DFT results

compound; symmetry; case; theory; remark; result
AlLaNi; C2/m, No. 12; -; PBEsol+DMFT; -; "largest screened d-shell local moment in the paramagnetic phase 0.029 μ_B; max. instantaneous d moment 0.990 μ_B; mass enhancement m*/m 1.091"
As4BaFe2O14; C2/c, No. 15; using the BaFe2P4O14 cell parameters; PBEsol+DMFT; -; "largest screened d-shell local moment in the paramagnetic phase 4.713 μ_B; max. instantaneous d moment 4.740 μ_B"
Pt2Ta5V; P-4m2, No. 115; -; PBEsol+DMFT; -; "largest screened d-shell local moment in the paramagnetic phase 0.667 μ_B; max. instantaneous d moment 1.976 μ_B; mass enhancement m*/m 1.174"
Al2CIrNi4Ru; P4/mmm, No. 123; +3.6% uniaxial deformation along [110], cell otherwise fixed; PBEsol+DMFT; -; "largest screened d-shell local moment in the paramagnetic phase 0.146 μ_B; max. instantaneous d moment 1.499 μ_B; mass enhancement m*/m 1.337"
La2O2PdSb2Zn; P-4m2, No. 115; -; PBEsol+DMFT; -; "largest screened d-shell local moment in the paramagnetic phase 0.022 μ_B; max. instantaneous d moment 0.671 μ_B; mass enhancement m*/m 1.013"
Rh3PO7; R3m; on the lattice of Co3PO7; PBEsol+DMFT; -; "largest screened d-shell local moment in the paramagnetic phase 0.201 μ_B; max. instantaneous d moment 1.303 μ_B; mass enhancement m*/m 1.283"
NiS2; P63mc, No. 186; -; PBEsol+DMFT; -; "largest screened d-shell local moment in the paramagnetic phase 0.046 μ_B; max. instantaneous d moment 1.113 μ_B; mass enhancement m*/m 1.108"
Co4GeHf5; P4/mmm, No. 123; -; PBEsol+DMFT; -; "largest screened d-shell local moment in the paramagnetic phase 0.420 μ_B; max. instantaneous d moment 1.464 μ_B; mass enhancement m*/m 1.524"
Co4NbTa; P63mc, No. 186; -; PBEsol+DMFT; -; "largest screened d-shell local moment in the paramagnetic phase 0.368 μ_B; max. instantaneous d moment 1.757 μ_B; mass enhancement m*/m 1.467"
F4GeMn; C2/c, No. 15; -; PBEsol+DMFT; -; "largest screened d-shell local moment in the paramagnetic phase 4.912 μ_B; max. instantaneous d moment 4.921 μ_B"
CInTiV; P63mc, No. 186; -; PBEsol+DMFT; -; "largest screened d-shell local moment in the paramagnetic phase 0.263 μ_B; max. instantaneous d moment 1.835 μ_B; mass enhancement m*/m 1.265"
MnN; I4/mmm; -; PBEsol+DMFT; -; "largest screened d-shell local moment in the paramagnetic phase 3.287 μ_B; max. instantaneous d moment 3.540 μ_B"
FeYZn5; P4/mmm, No. 123; -; PBEsol+DMFT; not the ground state; "largest screened d-shell local moment in the paramagnetic phase 1.396 μ_B; max. instantaneous d moment 2.025 μ_B; mass enhancement m*/m 2.479"
Cu5NiRh4; P3m1, No. 156; -1% biaxial strain parallel to (0001); PBEsol+DMFT; -; "largest screened d-shell local moment in the paramagnetic phase 0.320 μ_B; max. instantaneous d moment 1.282 μ_B; mass enhancement m*/m 1.448"
Co4Hf3V; P4/mmm, No. 123; -2% biaxial strain parallel to (001); PBEsol+DMFT; -; "largest screened d-shell local moment in the paramagnetic phase 0.529 μ_B; max. instantaneous d moment 1.950 μ_B; mass enhancement m*/m 1.679"
CoPtSn8; C222; -; PBEsol+DMFT; -; "largest screened d-shell local moment in the paramagnetic phase 0.117 μ_B; max. instantaneous d moment 1.374 μ_B; mass enhancement m*/m 1.099"
CsYMnCl6; P-31c; -; PBEsol+DMFT; -; "largest screened d-shell local moment in the paramagnetic phase 4.878 μ_B; max. instantaneous d moment 4.890 μ_B"
As3HfNi4PTiZr; Pm, No. 6; +1% biaxial strain parallel to (001); PBEsol+DMFT; -; "largest screened d-shell local moment in the paramagnetic phase 0.109 μ_B; max. instantaneous d moment 1.619 μ_B; mass enhancement m*/m 1.181"
HfS8SnV2; P2/m, No. 10; -; PBEsol+DMFT; -; "largest screened d-shell local moment in the paramagnetic phase 1.139 μ_B; max. instantaneous d moment 1.986 μ_B; mass enhancement m*/m 1.840"
PbCoF4; C2/m; -; PBEsol+DMFT; -; "largest screened d-shell local moment in the paramagnetic phase 2.941 μ_B; max. instantaneous d moment 2.954 μ_B"
FeMg7O8; P4/mmm, No. 123; -; PBEsol+DMFT; -; "largest screened d-shell local moment in the paramagnetic phase 3.838 μ_B; max. instantaneous d moment 3.858 μ_B"
C2HfNi; P4/nmm, No. 129; -; PBEsol+DMFT; -; "largest screened d-shell local moment in the paramagnetic phase 0.016 μ_B; max. instantaneous d moment 1.042 μ_B; mass enhancement m*/m 1.121"
Ni2Fe; P2/m; -; PBEsol+DMFT; -; "largest screened d-shell local moment in the paramagnetic phase 2.197 μ_B; max. instantaneous d moment 2.564 μ_B"
CoNi6Sb; P4/mmm, No. 123; (110) biaxial strain, ε∥ = +1%, ε⊥ = 0; PBEsol+DMFT; -; "largest screened d-shell local moment in the paramagnetic phase 1.567 μ_B; max. instantaneous d moment 1.859 μ_B"
Au4V; C2/m, No. 12; -; PBEsol+DMFT; -; "largest screened d-shell local moment in the paramagnetic phase 2.778 μ_B; max. instantaneous d moment 3.097 μ_B"
Y2CoIr2Au; C2/m; -; PBEsol+DMFT; -; "largest screened d-shell local moment in the paramagnetic phase 0.980 μ_B; max. instantaneous d moment 1.657 μ_B; mass enhancement m*/m 1.863"
Mn4Si3SnSr2; Amm2, No. 38; -; PBEsol+DMFT; -; "largest screened d-shell local moment in the paramagnetic phase 2.201 μ_B; max. instantaneous d moment 2.783 μ_B"
AgCo3Ni4; P4/mmm, No. 123; -; PBEsol+DMFT; -; "largest screened d-shell local moment in the paramagnetic phase 1.322 μ_B; max. instantaneous d moment 1.769 μ_B; mass enhancement m*/m 2.975"
Al6Nb; C2/m, No. 12; uniaxial [001] strain of -0.8%; PBEsol+DMFT; -; "largest screened d-shell local moment in the paramagnetic phase 0.113 μ_B; max. instantaneous d moment 1.737 μ_B; mass enhancement m*/m 1.038"
AlCo4GeMn2; P4/mmm, No. 123; uniaxial [001] strain of -1.5%; PBEsol+DMFT; -; "largest screened d-shell local moment in the paramagnetic phase 3.349 μ_B; max. instantaneous d moment 3.543 μ_B"
Co2MoNi; I-4m2, No. 119; -; PBEsol+DMFT; -; "largest screened d-shell local moment in the paramagnetic phase 0.463 μ_B; max. instantaneous d moment 1.780 μ_B; mass enhancement m*/m 1.664"
Ru2NiAl3; P4/mmm; -; PBEsol+DMFT; -; "largest screened d-shell local moment in the paramagnetic phase 0.101 μ_B; max. instantaneous d moment 1.370 μ_B; mass enhancement m*/m 1.170"